{"compound": "clean Ru(0001) surface", "system": "reaction Ru(tmm)(CO)3 → Ru(tmm)(CO)2* + CO* (Ru(tmm)(CO)3 = tricarbonyl(trimethylenemethane)ruthenium) at a full inhibitor layer of octylphosphonic acid (bound by OctPO3H2 → PC8H18O3* + ½ H2; 5.7 per nm²), less one molecule per cell,, surface cell area 1.57 nm², p = 10 Pa", "method": "transition-state theory on optB88-vdW//r2SCAN+rVV10", "remark": "not checked against measurements; from a constrained structure, not a true saddle; the final products' energy is unknown; the inhibitors move aside, over an unknown barrier; the reference layer relaxed to a lower form; with estimated vibrations", "log10 of the net rate per site in s⁻¹, ignoring competing reactions (150 °C)": -55.1, "log10 of the net rate per site in s⁻¹, ignoring competing reactions (250 °C)": -44.8, "log10 of the net rate per site in s⁻¹, ignoring competing reactions (350 °C)": -37.8}
{"compound": "α-cristobalite SiO2(101) with 4.9 Cl per nm²", "system": "reaction Cl* + Hf(NEtMe)4 → NEtMe* + HfCl(NEtMe)3 (Hf(NEtMe)4 = tetrakis(ethylmethylamido)hafnium), 1.63 nm² cell, gas at 10 Pa", "method": "transition-state theory on rev-vdW-DF2//r2SCAN+rVV10", "remark": "this method missed its lab check on sticking probabilities; a lower path may exist", "Arrhenius activation energy of the reaction from the adsorbed state (250 °C) [eV]": 1.01, "log10 of the rate constant of the reaction from the adsorbed state in s⁻¹ (250 °C)": 1.2, "log10 of the reverse rate constant in s⁻¹ (250 °C)": 8.8, "log10 of the reaction probability per collision (250 °C)": -13.0}
{"compound": "amorphous HfO2 with 6.7 OH per nm²", "system": "reaction [C7H7N]H* + Hf(NMe2)4 → [C7H7N]Hf(NMe2)3* + HNMe2 (Hf(NMe2)4 = tetrakis(dimethylamido)hafnium) at a full inhibitor layer of p-toluidine (bound by toluidine + OH* → C7H8N* + H2O; 4.2 per nm²), less one molecule per cell,, 1.19 nm² cell", "method": "r2SCAN+rVV10", "remark": "an unconfirmed saddle; one patch of a glass that a learned potential made; other bonds change too", "Bader charge of the reacting H atom at the transition state [e]": 0.47, "Bader charge of the reacting Hf atom at the transition state [e]": 2.44}
{"compound": "clean TiN (100) facet", "system": "MoCl5 adsorbed on a full inhibitor layer of 1-octanethiol (bound by OctSH → C8H17S* + ½ H2; 5.6 per nm²), less one molecule per cell,, supercell area of 1.78 nm²", "method": "rev-vdW-DF2//r2SCAN+rVV10", "remark": "not checked against measurements; the adsorbed precursor is ionized, so this holds only at about one per cell; the reference layer relaxed to a lower form", "molecular adsorption energy (negative if bound) [eV]": -0.92}
{"compound": "clean W(110) surface", "system": "reaction C4H10N* + H2 → BuNH2 + H* at a full inhibitor layer of butylamine (bound by BuNH2 → C4H10N* + ½ H2; 6.1 per nm²), supercell area of 1.48 nm²", "method": "r2SCAN+rVV10", "remark": "this method missed its lab check on layers' densities and losses; a higher saddle may lie on the way", "transition-state energy (relative to the separated reactants) [eV]": 0.40, "largest barrier from a minimum on the path itself [eV]": 1.90}
{"compound": "clean Cu(111) surface", "system": "tricarbonyl(1,3-cyclohexadiene)ruthenium adsorbed on a full inhibitor layer of acetic acid (bound by AcOH → C2H3O2* + ½ H2; 6.7 per nm²), supercell area of 1.48 nm²", "method": "r2SCAN+rVV10", "shortest distance from the molecule's H to an inhibitor's H [Å]": 2.22, "height of the precursor's Ru above the undisturbed layer's top heavy atom [Å]": 3.9, "net Bader charge of the adsorbed molecule [e]": -0.01}